[TiF3(OH)(H2O)2] in aqueous solution, S = 0 state in a distorted octahedral environment | ωB97M-V/SMD//B3LYP-D4 with no outer waters | HOMO energy: -11.850 eV | lowest unoccupied molecular orbital (LUMO) energy (state may be diffuse): 0.225 eV | continuum solvation free energy ΔG_solv: -120.4 kJ/mol | net dipole moment: 10.22 D
Rh2Si (space group Pnma), rhodium monovacancy (V_Rh) | RPBE (remark: the same calculation in r2SCAN missed its lab check on diffusion in compounds) | effective energy of formation of the defect at 300 °C, stoichiometric crystal: 1.33 eV
single Co adatom on Al-substituted Mo(110) (Al in 1/4 of the top layer) | transition-state theory on r2SCAN+rVV10 (remark: not checked against measurements; functionals disagree on its spin; the added element's arrangement is assumed) | adatom hop rate per path along the easy diffusion direction at 25 °C: 100 s⁻¹ | adatom hop rate per path along the easy diffusion direction at 100 °C: 12000 s⁻¹ | adatom hop rate per path along the easy diffusion direction at 250 °C: 2.7e+06 s⁻¹ | adatom hop rate per path along the easy diffusion direction at 400 °C: 5.3e+07 s⁻¹
zinc-blende SiGe (space group F-43m), interstitial Fe, an ordered alloy, charge +1, spin 3/2, about C3v symmetry | DD-PBE0 on HSE06 geometries | combined contribution of all iron atoms to the net spin magnetisation: 2.56 electrons | combined contribution of all germanium atoms to the net spin magnetisation: 0.15 electrons | combined contribution of all silicon atoms to the net spin magnetisation: 0.28 electrons
hydroxylated (-111) face of monoclinic-phase ZrO2 bearing 4.5 bridging OH groups per square nanometer, Cl atom (in Cl2HSi; bonded to Si, and to Zr of the surface) of reacted SiHCl3 (split into Cl2HSi (on O and Zr) and Cl (on Zr)), surface coverage 0.75 nm⁻² | r2SCAN+rVV10 (remark: other products may be lower) | chlorine–silicon bond length: 2.21 Å | Cl–Zr bond length to the surface: 2.83 Å | height above the topmost non-hydrogen atom of the adsorbate-free surface: 1.1 Å
Σ5 (210)[001] symmetric tilt grain boundary in rutile SnO2 | hybrid DFT (HSE06) (remark: not checked against measurements; may depend on the cell's size) | separation energy: 1.40 J/m^2
single Cl-for-O substitution in an amorphous oxide with cation composition In:Ga:Zn = 1:1:2, charge -1, as a chloride ion, with two electrons trapped near it, with Cl bonded to In at 2.54 Å, Zn at 2.56 Å, In at 2.62 Å | DFT (r2SCAN) (remark: a learned potential made the glass; in a larger cell the conduction band may take its electrons) | ω_max of the defect (harmonic, host fixed): 230 cm^-1 | QTAIM charge of that Cl atom: -0.66 e
amorphous Ga-Zn oxide (Ga:Zn = 2:1), O atom (bonded to 2 Ga and 1 Zn at 1.83 to 1.93 Å), defect-free, quenched sample 2 | HSE06 on r2SCAN geometries (remark: such values missed their lab check; a learned potential made the glass) | oxygen-17 quadrupolar coupling C_Q: 4.70 MHz